With r²SCAN-D4/SMD//B3LYP-D4, we obtain for the aqueous cleavage of the Si-Si bond of Si(OH)3-SiH3 (a cluster model of silicon) by HF with H3O⁺ (3 further explicit waters, etchant at 1 mol/L, its parts already together, associative path) (remark: this method missed its lab check) a Gibbs energy of the reactant complex relative to the separated reactants (25 °C) of 20.4 kJ/mol, a Gibbs energy of the first transition state relative to the separated reactants (Si-F forms and H transfer, 25 °C) of 56.1 kJ/mol, a Gibbs energy of the intermediate relative to the separated reactants (adduct, 25 °C) of 49.9 kJ/mol, a Gibbs energy of the second transition state relative to the separated reactants (Si-Si breaks and 2 H transfers, 25 °C) of 98.8 kJ/mol and a Gibbs energy of the product complex relative to the separated reactants (25 °C) of -103.2 kJ/mol. With ωB97M-V/C-PCM//B3LYP-D4, we obtain for the aqueous cleavage of the Si-Si bond of Si(SiH3)(CH3)(OH)-SiH3 (a cluster model of silicon with carbon) by F⁻ (3 additional explicit water molecules, 1 M etchant, associative mechanism) (remark: this method missed its lab check) a Gibbs energy of the reactant complex relative to the separated reactants (25 °C) of 21.7 kJ/mol, a Gibbs energy of the first transition state relative to the separated reactants (Si-F forms, 25 °C) of 48.2 kJ/mol, a Gibbs energy of the first intermediate relative to the separated reactants (adduct, 25 °C) of 40.8 kJ/mol, a Gibbs energy of the second transition state relative to the separated reactants (Si-Si breaks, 25 °C) of 49.1 kJ/mol, a Gibbs energy of the second intermediate relative to the separated reactants (with the bond broken and a new group on the center, 25 °C) of 32.5 kJ/mol and a Gibbs energy of the third transition state relative to the separated reactants (H transfer, 25 °C) of 36.4 kJ/mol. With ωB97M-V/C-PCM//B3LYP-D4, we obtain for the reaction of H3O⁺(aq) with the SiO2 model cluster Si(OSiH3)3-OH that hydrolyzes the Si–O bond (3 additional explicit water molecules, 1 M etchant, associative mechanism) (remark: this method missed its lab check; probably too high, as the hydronium must stay beside the bond) a Gibbs energy of the reactant complex relative to the separated reactants (25 °C) of 41.3 kJ/mol, a Gibbs energy of the intermediate relative to the separated reactants (adduct, 25 °C) of 75.4 kJ/mol, a Gibbs energy of the second transition state relative to the separated reactants (Si-O breaks, 25 °C) of 75.8 kJ/mol and a Gibbs energy of the product complex relative to the separated reactants (25 °C) of 40.0 kJ/mol. Calculations on HF2⁻ attack on a Ge(SiH3)(OH)2-SiH3 cluster representing SiGe with Ge–Si bond rupture in aqueous medium (no further explicit waters, etchant at 1 mol/L, associative path) with ωB97M-V/C-PCM//B3LYP-D4 (remark: this method missed its lab check; with so few waters the separated reactants lie too high, so the etchant seems too reactive) yield a Gibbs energy of the reactant complex relative to the separated reactants (25 °C) of 3.6 kJ/mol, a Gibbs energy of the first transition state relative to the separated reactants (Ge-F forms, 25 °C) of 45.2 kJ/mol, a Gibbs energy of the first intermediate relative to the separated reactants (adduct, 25 °C) of 18.3 kJ/mol, a Gibbs energy of the second transition state relative to the separated reactants (Ge-Si breaks, 25 °C) of 112.0 kJ/mol, a Gibbs energy of the second intermediate relative to the separated reactants (with the bond broken and a new group on the center, 25 °C) of 104.6 kJ/mol and a Gibbs energy of the third transition state relative to the separated reactants (2 H transfers, 25 °C) of 104.8 kJ/mol. Calculations on the aqueous cleavage of the Ge-Si bond of Ge(SiH3)(OH)2-SiH3 (a cluster model of SiGe) by F⁻ (no further explicit waters, etchant at 1 mol/L, associative path) with ωB97M-V/C-PCM//B3LYP-D4 (remark: this method missed its lab check; with so few waters the separated reactants lie too high, so the etchant seems too reactive) yield a Gibbs energy of the reactant complex relative to the separated reactants (25 °C) of -23.0 kJ/mol, a Gibbs energy of the first transition state relative to the separated reactants (Ge-F forms, 25 °C) of -12.2 kJ/mol, a Gibbs energy of the first intermediate relative to the separated reactants (adduct, 25 °C) of -31.0 kJ/mol, a Gibbs energy of the second transition state relative to the separated reactants (Ge-Si breaks, 25 °C) of 38.2 kJ/mol, a Gibbs energy of the second intermediate relative to the separated reactants (with the bond broken and a new group on the center, 25 °C) of 34.0 kJ/mol and a Gibbs energy of the third transition state relative to the separated reactants (H transfer, 25 °C) of 51.0 kJ/mol. With r²SCAN-D4/SMD//B3LYP-D4, we obtain for the aqueous cleavage of the Si-C bond of Si(OH)3-CH2SiH3 (a cluster model of SiC or SiCO) by HF2⁻ (4 further explicit waters, etchant at 1 mol/L, associative path) (remark: this method missed its lab check) a Gibbs energy of the reactant complex relative to the separated reactants (25 °C) of -2.7 kJ/mol, a Gibbs energy of the first transition state relative to the separated reactants (Si-F forms, 25 °C) of 59.4 kJ/mol, a Gibbs energy of the intermediate relative to the separated reactants (adduct, 25 °C) of 33.5 kJ/mol, a Gibbs energy of the second transition state relative to the separated reactants (Si-C breaks and 3 H transfers, 25 °C) of 128.6 kJ/mol and a Gibbs energy of the product complex relative to the separated reactants (25 °C) of -87.2 kJ/mol. With ωB97M-V/C-PCM//B3LYP-D4, we obtain for hydrolytic cleavage of the indium–nitrogen bond of the InN model compound In(OH)2(H2O)-NHIn(OH)2(H2O) by H2O in an aqueous medium (hydrolysis in pure water, 3 additional explicit water molecules) (remark: this method missed its lab check; includes the metal's uptake of water; the metal may hold too few waters; forms with a further bridge, which can be much lower, were left out) a Gibbs energy of the reactant complex relative to the separated reactants (25 °C) of -49.5 kJ/mol, a Gibbs energy of the transition state relative to the separated reactants (In-N breaks, 25 °C) of 15.2 kJ/mol and a Gibbs energy of the product complex relative to the separated reactants (25 °C) of -35.2 kJ/mol. With ωB97M-V/SMD//B3LYP-D4, we obtain for the aqueous cleavage of the Si-O bond of Si(OH)2-O in the ring Si(OH)2O(SiH2O)4 (a cluster model of SiO2) by water (3 further explicit waters, in pure water, associative path) (remark: this method missed its lab check) a Gibbs energy of the reactant complex relative to the separated reactants (25 °C) of 7.4 kJ/mol, a Gibbs energy of the first transition state relative to the separated reactants (Si-O forms, 25 °C) of 50.1 kJ/mol, a Gibbs energy of the first intermediate relative to the separated reactants (adduct, 25 °C) of 48.4 kJ/mol, a Gibbs energy of the second intermediate relative to the separated reactants (adduct, 25 °C) of 80.3 kJ/mol, a Gibbs energy of the third intermediate relative to the separated reactants (adduct, 25 °C) of 71.8 kJ/mol and a Gibbs energy of the product complex relative to the separated reactants (25 °C) of 22.9 kJ/mol. With ωB97M-V/C-PCM//B3LYP-D4, we obtain for Si-Si bond breaking by H2O with the aid of F⁻(aq) for silicon modeled as a Si(SiH3)F2-SiH3 cluster (3 additional explicit water molecules, 1 M etchant, associative mechanism) (remark: this method missed its lab check) a Gibbs energy of the reactant complex relative to the separated reactants (25 °C) of 17.7 kJ/mol, a Gibbs energy of the first transition state relative to the separated reactants (Si-O forms and 2 H transfers, 25 °C) of 38.9 kJ/mol, a Gibbs energy of the first intermediate relative to the separated reactants (adduct, 25 °C) of 3.3 kJ/mol, a Gibbs energy of the second transition state relative to the separated reactants (Si-Si breaks, 25 °C) of 46.9 kJ/mol, a Gibbs energy of the second intermediate relative to the separated reactants (with the bond broken and a new group on the center, 25 °C) of 34.0 kJ/mol and a Gibbs energy of the product complex relative to the separated reactants (25 °C) of -108.8 kJ/mol. Calculations on the aqueous cleavage of the Si-Sb bond of SiH2(OH)-SbH2 (a cluster model of antimony-doped silicon) by HF2⁻ (3 additional explicit water molecules, 1 M etchant, associative mechanism) with LC-ωPBE-D3(BJ)/SMD//B3LYP-D4 (remark: this method missed its lab check) yield a Gibbs energy of the reactant complex relative to the separated reactants (25 °C) of 20.2 kJ/mol, a Gibbs energy of the first intermediate relative to the separated reactants (adduct, 25 °C) of 33.9 kJ/mol, a Gibbs energy of the second intermediate relative to the separated reactants (with the bond broken and a new group on the center, 25 °C) of 24.8 kJ/mol, a Gibbs energy of the third transition state relative to the separated reactants (H transfer, 25 °C) of 38.4 kJ/mol and a Gibbs energy of the product complex relative to the separated reactants (25 °C) of -67.9 kJ/mol. With ωB97M-V/C-PCM//B3LYP-D4, we obtain for the aqueous cleavage of the Ga-O bond of Ga(OH)2(H2O)-OGa(OH)2(H2O) (a cluster model of Ga2O3) by oxalic acid (with 3 extra explicit water molecules and 1 M etchant, route where the new group first attaches to the metal) (remark: this method missed its lab check; includes the metal's uptake of water; the metal may hold too few waters; forms with a further bridge, which can be much lower, were left out) a Gibbs energy of the reactant complex relative to the separated reactants (25 °C) of 5.7 kJ/mol, a Gibbs energy of the first transition state relative to the separated reactants (Ga-O forms, 25 °C) of 11.4 kJ/mol, a Gibbs energy of the first intermediate relative to the separated reactants (with the bond whole and a new group other than water on the metal, 25 °C) of -34.6 kJ/mol, a Gibbs energy of the second intermediate relative to the separated reactants (with the bond whole and a new group other than water on the metal, 25 °C) of -85.7 kJ/mol, a Gibbs energy of the third transition state relative to the separated reactants (Ga-O breaks and H transfer, 25 °C) of -22.0 kJ/mol and a Gibbs energy of the product complex relative to the separated reactants (25 °C) of -56.5 kJ/mol. Calculations on the aqueous cleavage of the Si-O bond of Si(OH)3-OCH3 (a cluster model of deposited SiO2) by HF2⁻ (3 additional explicit water molecules, 1 M etchant, associative mechanism) with ωB97M-V/C-PCM//B3LYP-D4 (remark: this method missed its lab check) yield a Gibbs energy of the reactant complex relative to the separated reactants (25 °C) of 5.7 kJ/mol, a Gibbs energy of the first transition state relative to the separated reactants (Si-F forms and H transfer, 25 °C) of 41.8 kJ/mol, a Gibbs energy of the first intermediate relative to the separated reactants (adduct, 25 °C) of 25.4 kJ/mol, a Gibbs energy of the second transition state relative to the separated reactants (H transfer, 25 °C) of 57.0 kJ/mol, a Gibbs energy of the second intermediate relative to the separated reactants (adduct, 25 °C) of 22.0 kJ/mol and a Gibbs energy of the third transition state relative to the separated reactants (Si-O breaks, 25 °C) of 23.1 kJ/mol. With PBE0-D3(BJ)/SMD//B3LYP-D4, we obtain for the aqueous reaction of HCl with B(OH)2-OSi(OH)3 (a model cluster for borosilicate glass) that breaks the B–O bond (microsolvated by 3 additional H2O, c(preassociated etchant) = 1 mol/L, associative path) (remark: this method missed its lab check) a Gibbs energy of the reactant complex relative to the separated reactants (25 °C) of 2.6 kJ/mol, a Gibbs energy of the first transition state relative to the separated reactants (B-Cl forms, 25 °C) of 75.9 kJ/mol, a Gibbs energy of the first intermediate relative to the separated reactants (adduct, 25 °C) of 60.3 kJ/mol, a Gibbs energy of the second intermediate relative to the separated reactants (adduct, 25 °C) of 82.3 kJ/mol, a Gibbs energy of the third transition state relative to the separated reactants (B-O breaks, 25 °C) of 95.5 kJ/mol and a Gibbs energy of the product complex relative to the separated reactants (25 °C) of 66.3 kJ/mol. With ωB97M-V/C-PCM//B3LYP-D4, we obtain for Si–O bond cleavage in the silicon oxynitride cluster model Si(NHSiH3)(OSiH3)(OH)-OSiH3 by HF2⁻ in aqueous solution (3 additional explicit water molecules, 1 M etchant, associative mechanism) (remark: this method missed its lab check) a Gibbs energy of the reactant complex relative to the separated reactants (25 °C) of 17.0 kJ/mol, a Gibbs energy of the first transition state relative to the separated reactants (Si-F forms, 25 °C) of 49.7 kJ/mol, a Gibbs energy of the first intermediate relative to the separated reactants (adduct, 25 °C) of 31.8 kJ/mol, a Gibbs energy of the second intermediate relative to the separated reactants (adduct, 25 °C) of 32.9 kJ/mol, a Gibbs energy of the third transition state relative to the separated reactants (Si-O breaks, 25 °C) of 44.9 kJ/mol and a Gibbs energy of the product complex relative to the separated reactants (25 °C) of 18.2 kJ/mol. With r²SCAN-D4/SMD//B3LYP-D4, we obtain for the cleavage of the Ga–O bond in the Ga(OH)2(H2O)–OZn(OH)(H2O)2 cluster (a model of In, Ga, Zn or Sn oxide, e.g. IGZO or ITO) by aqueous H3PO4 (with 3 extra explicit water molecules and 1 M etchant, route where the new group first attaches to the metal) (remark: this method missed its lab check; includes the metal's uptake of water; the metal may hold too few waters; forms with a further bridge, which can be much lower, were left out) a Gibbs energy of the reactant complex relative to the separated reactants (25 °C) of -47.6 kJ/mol, a Gibbs energy of the first transition state relative to the separated reactants (Ga-O forms, 25 °C) of -23.2 kJ/mol, a Gibbs energy of the intermediate relative to the separated reactants (with the bond whole and a new group other than water on the metal, 25 °C) of -57.2 kJ/mol, a Gibbs energy of the second transition state relative to the separated reactants (Ga-O breaks, 25 °C) of -15.3 kJ/mol and a Gibbs energy of the product complex relative to the separated reactants (25 °C) of -57.2 kJ/mol. Calculations on Si–O bond cleavage in SiF3-OSi(OH)3 (a cluster model of SiO2) by aqueous NH2OH attacking through its O atom (3 additional explicit water molecules, 1 M etchant, associative mechanism) with LC-ωPBE-D3(BJ)/SMD//B3LYP-D4 (remark: this method missed its lab check) yield a Gibbs energy of the reactant complex relative to the separated reactants (25 °C) of 12.9 kJ/mol, a Gibbs energy of the first transition state relative to the separated reactants (Si-O forms and H transfer, 25 °C) of 21.0 kJ/mol, a Gibbs energy of the first intermediate relative to the separated reactants (adduct, 25 °C) of -24.5 kJ/mol, a Gibbs energy of the second transition state relative to the separated reactants (Si-O forms, 25 °C) of 1.0 kJ/mol, a Gibbs energy of the second intermediate relative to the separated reactants (adduct, 25 °C) of -20.3 kJ/mol and a Gibbs energy of the third transition state relative to the separated reactants (Si-O breaks and 2 H transfers, 25 °C) of 17.7 kJ/mol. Calculations on the breaking of the Ge-O bond in Ge(OH)3-OH with HF2⁻ as the aqueous etching species (3 additional explicit water molecules, 1 M etchant, associative mechanism) with LC-ωPBE-D3(BJ)/SMD//B3LYP-D4 (remark: this method missed its lab check) yield a Gibbs energy of the reactant complex relative to the separated reactants (25 °C) of 14.6 kJ/mol, a Gibbs energy of the first transition state relative to the separated reactants (Ge-F forms, 25 °C) of 34.4 kJ/mol, a Gibbs energy of the first intermediate relative to the separated reactants (adduct, 25 °C) of 16.4 kJ/mol, a Gibbs energy of the second transition state relative to the separated reactants (2 H transfers, 25 °C) of 25.6 kJ/mol, a Gibbs energy of the second intermediate relative to the separated reactants (adduct, 25 °C) of 19.7 kJ/mol and a Gibbs energy of the third transition state relative to the separated reactants (Ge-O breaks, 25 °C) of 32.2 kJ/mol. With r²SCAN-D4/SMD//B3LYP-D4, we obtain for the aqueous oxidation of the Si-Ge bond of SiH2F-GeH3 (a cluster model of SiGe) by peracetic acid (3 further explicit waters, etchant at 1 mol/L, multistep oxidation) (remark: this method missed its lab check) a Gibbs energy of the reactant complex relative to the separated reactants (25 °C) of 24.6 kJ/mol, a Gibbs energy of the intermediate relative to the separated reactants (adduct, 25 °C) of 30.4 kJ/mol, a Gibbs energy of the second transition state relative to the separated reactants (Si-O forms, Ge-O forms, Si-Ge breaks and O-O breaks, 25 °C) of 27.1 kJ/mol and a Gibbs energy of the product complex relative to the separated reactants (25 °C) of -433.3 kJ/mol. With PBE0-D3(BJ)/SMD//B3LYP-D4, we obtain for the aqueous cleavage of the Sb-O bond of Sb(OH)2-OSb(OH)2 (a cluster model of the native oxide of a III-V compound of Sb) by HCl (microsolvated by 3 additional H2O, c(preassociated etchant) = 1 mol/L, associative path) (remark: this method missed its lab check) a Gibbs energy of the reactant complex relative to the separated reactants (25 °C) of -4.4 kJ/mol, a Gibbs energy of the first intermediate relative to the separated reactants (adduct, 25 °C) of 2.1 kJ/mol, a Gibbs energy of the second transition state relative to the separated reactants (H transfer, 25 °C) of 3.7 kJ/mol, a Gibbs energy of the second intermediate relative to the separated reactants (adduct, 25 °C) of -13.3 kJ/mol and a Gibbs energy of the product complex relative to the separated reactants (25 °C) of -8.4 kJ/mol. With PBE0-D3(BJ)/SMD//B3LYP-D4, we obtain for the aqueous cleavage of the Ge-Ge bond of Ge(GeH3)2(OH)-GeH3 (a cluster model of germanium) by water (3 further explicit waters, in pure water, direct path with no adduct) (remark: this method missed its lab check) a Gibbs energy of the reactant complex relative to the separated reactants (25 °C) of 9.3 kJ/mol, a Gibbs energy of the intermediate relative to the separated reactants (with the bond broken and a new group on the center, 25 °C) of 126.8 kJ/mol and a Gibbs energy of the product complex relative to the separated reactants (25 °C) of 26.8 kJ/mol. With r²SCAN-D4/SMD//B3LYP-D4, we obtain for the aqueous cleavage of the Si-O bond of Si(C3H7)(OH)2-OSiH3 (a cluster model of a low-k film or a silane's monolayer) by HF (3 additional explicit water molecules, 1 M etchant, associative mechanism) (remark: this method missed its lab check) a Gibbs energy of the reactant complex relative to the separated reactants (25 °C) of 11.7 kJ/mol, a Gibbs energy of the first transition state relative to the separated reactants (Si-F forms and H transfer, 25 °C) of 59.5 kJ/mol, a Gibbs energy of the first intermediate relative to the separated reactants (adduct, 25 °C) of 54.1 kJ/mol, a Gibbs energy of the second intermediate relative to the separated reactants (adduct, 25 °C) of 46.9 kJ/mol and a Gibbs energy of the product complex relative to the separated reactants (25 °C) of 7.9 kJ/mol. With LC-ωPBE-D3(BJ)/SMD//B3LYP-D4, we obtain for the aqueous cleavage of the Si-N bond of Si(OH)3-N(SiH3)2 (a cluster model of silicon nitride) by NH2OH (by its O) (3 additional explicit water molecules, 1 M etchant, associative mechanism) (remark: this method missed its lab check) a Gibbs energy of the reactant complex relative to the separated reactants (25 °C) of 16.1 kJ/mol, a Gibbs energy of the first transition state relative to the separated reactants (Si-O forms, 25 °C) of 49.4 kJ/mol, a Gibbs energy of the first intermediate relative to the separated reactants (adduct, 25 °C) of 43.4 kJ/mol, a Gibbs energy of the second transition state relative to the separated reactants (H transfer, 25 °C) of 79.5 kJ/mol, a Gibbs energy of the second intermediate relative to the separated reactants (adduct, 25 °C) of 60.9 kJ/mol and a Gibbs energy of the product complex relative to the separated reactants (25 °C) of 4.9 kJ/mol. With r²SCAN-D4/SMD//B3LYP-D4, we obtain for the aqueous cleavage of the Si-O bond of Si(OH)-O at a bridgehead of the cage Si(OSiH2O)3SiH (a cluster model of SiO2) by water (3 further explicit waters, in pure water, associative path) (remark: this method missed its lab check) a Gibbs energy of the reactant complex relative to the separated reactants (25 °C) of 12.4 kJ/mol, a Gibbs energy of the first transition state relative to the separated reactants (Si-O forms, 25 °C) of 51.8 kJ/mol, a Gibbs energy of the intermediate relative to the separated reactants (adduct, 25 °C) of 45.9 kJ/mol, a Gibbs energy of the second transition state relative to the separated reactants (Si-O breaks and 3 H transfers, 25 °C) of 79.3 kJ/mol and a Gibbs energy of the product complex relative to the separated reactants (25 °C) of 7.7 kJ/mol. Calculations on the oxidative attack of HO2⁻ on the Si–Si bond of the Si(OH)3–SiH3 cluster model of Si in water (1 further explicit water, etchant at 1 mol/L, multistep oxidation) with DLPNO-CCSD(T)/CBS//B3LYP-D4 plus ωB97M-V/SMD solvation (remark: this method missed its lab check; with so few waters the separated reactants lie too high, so the etchant seems too reactive) yield a Gibbs energy of the reactant complex relative to the separated reactants (25 °C) of -14.3 kJ/mol, a Gibbs energy of the first transition state relative to the separated reactants (Si-O forms, 25 °C) of 8.2 kJ/mol, a Gibbs energy of the intermediate relative to the separated reactants (adduct, 25 °C) of -10.1 kJ/mol, a Gibbs energy of the second transition state relative to the separated reactants (Si-O forms, Si-Si breaks, O-O breaks and H transfer, 25 °C) of 2.8 kJ/mol and a Gibbs energy of the product complex relative to the separated reactants (25 °C) of -566.5 kJ/mol.